Calculated properties

When Zr2Nb2Zn (I4/mmm, tetragonal) is calculated with HSEsol, the computed energy gap is 0.00 eV.
We ran GGA-PBEsol on MgCd5Pt4Au2 (I4/mmm, tetragonal) and found that its B_0 is 143 GPa.
We ran r²SCAN on Nb3W2Mo (P2/m) (+0.75% uniaxial strain along [001]) and found that its distance from W to its farthest first-shell neighbor is 3.288 angstrom and its mean ε_trans is -0.264 %.
When SrCaF2 (R-3m, rhombohedral) is calculated with HSE (remark: without LO-TO splitting), the highest-frequency Γ mode without LO–TO splitting is 308 cm⁻¹.